DFT results

r²SCAN predicts that PbCO3 [Pmmn] (on the lattice of BaCO3) (remark: doubtful) has an effective mass of electrons of 1.03 m0.
PBEsol predicts that trigonal intermetallic HfZrCr4 [P-3m1] has a formation energy from the elements of -0.1 eV per atom.
HSE06+D3 gives HfMo2S8 [P-3m1] a cell volume per atom of 26 Å^3/atom.
HSE06 gives tetragonal intermetallic Zr3In2Ga [P4/mmm] a formation energy from the elements of -0.5 eV per atom.
r²SCAN predicts that trigonal magnesium cadmium zinc selenide MgCdZn4Se6 [P3m1] (ε_[1-100] = -1.5%, uniaxial) has an effective mass of electrons of 0.13 m0.
PBEsol predicts that monoclinic intermetallic RePd6Au2 [C2/m] (biaxially strained by +1% in the (010) plane) has a calculated bandgap of 0.0 eV.
PET-OMat-S (machine-learned potential) gives YPd5Al2 [I4/mmm] (at 10 GPa) a cell volume per atom of 15 Å^3/atom.
r2SCAN+rVV10 predicts that tetragonal PtTiGeSi [P4mm] has a cell volume per atom of 15 Å^3/atom.
PBEsol predicts that cubic barium zirconium palladium oxide Ba2ZrPdO6 [Fm-3m] has a cell volume per atom of 14 Å^3/atom.
r2SCAN-L gives orthorhombic magnesium molybdenum nitride Mg3MoN3 [Cmcm] (biaxially strained by +0.8% in the (001) plane) a cell volume per atom of 12 Å^3/atom.
MACE-MPA-0 (machine-learned potential) predicts that Cu2ScInS4 [P2221] has a cell volume per atom of 22 Å^3/atom.
r²SCAN predicts that hexagonal Nb4GaC2P [P-6m2] has a calculated bandgap of 0.0 eV.
r²SCAN gives CsMgF3 [Pm-3m] (started as P4/mbm) a ΔE relative to Pm-3m of 0.00 meV/atom.
rSCAN gives Co3Pt2PdNi2 [Pmmm] a density of states within about 0.2 eV of the Fermi energy of 0.819 states/eV per atom, an electron spin polarization in an energy window around EF of -63.50 % and a highest spin magnetic moment among all atomic sites of 2.125 μ_B.
MACE-MPA-0 (machine-learned potential) gives cubic potassium scandium ruthenium oxide K2ScRuO6 [Fm-3m] a formation energy from the elements of -1.9 eV per atom.
HSE06 predicts that monoclinic manganese platinum selenide MnPt3Se8 [C2/m] has a calculated bandgap of 0.0 eV.